With DFT (r2SCAN), we obtain for Ta3SiN4 [Pm-3m] a field gradient Vzz (Ta) of 3.03 ×10²¹ V/m², a field gradient's asymmetry (Ta) of 0.00, a quadrupole coupling size (Ta) of 233 MHz, a highest NQR line (Ta) of 49.8 MHz and a field gradient Vzz (Si) of 0.00 ×10²¹ V/m².